At the vdW-DF-C09 level, a (100)-oriented surface of WRuN (tungsten ruthenium nitride) (P4/nmm) (7.1 Å thick) (remark: doubtful: it includes the strain energy of another functional's geometry) shows a specific surface energy of 3.42 J/m^2.
According to GGA-PBE, a (111) film of niobium-tin (Nb3Sn) (~7 Å thick, outermost Sn replaced by Ga) has a work function of 4.78 eV.
At the GGA-PBEsol level, a (110)-oriented surface of NiCuAl2 intermetallic (P4/mmm) (8.2 Å thick) shows a work function of 4.78 eV.
At the GGA-PBEsol level, the (110) surface of CoNiSi2 (Pmm2) (4.3 Å film) shows a specific surface energy of 1.53 J/m^2.
At the r²SCAN+rVV10 level, a sheet of NbS2 (R-3m) (2 layers) shows a computed E_gap of 0.00 eV. As measured, bulk NbS2 (2H, P63/mmc) has a band gap of 0 eV (a metal, no gap).
According to GGA-PBEsol, Li1 Na1 Nb1 O6 Ta1 (R3) has a harmonic mean of the directional hole effective masses of 2.677 m_e and a mixing enthalpy with respect to R3 NaLiTa2O6 and R3 NaLiNb2O6 of 1.401 meV per atom.
According to GGA-PBEsol, CoNiGeSi (Pmc21) has a min. optical phonon freq. at Γ (imag. as negative) of 127.2 1/cm.
At the GGA-PBEsol level, a (110)-oriented surface of W2MoSi6 (tungsten molybdenum silicide) (Fmmm) (3.9 Å thick) shows a work function of 4.99 eV.